First-principles data

Formula; Case; Method; Remark; Shortest Hf–O bond [Å]; Maximum Hf–O bond length [Å]; Hf(surface)-O(adsorbate) bond distance [Å]
bare monoclinic HfO2(-111); "surface Hf atom (bonded to 6 O, and to O of the adsorbate; 0.8 Å below the adsorbate-free surface's top heavy atom; one of 2 alike) beside reacted hexafluoroacetylacetone (enol) (split into C5HF6O2 (on Hf) and H (on O)), coverage 0.76 per nm²"; r²SCAN+rVV10; other products may be lower; 1.98; 2.32; 2.20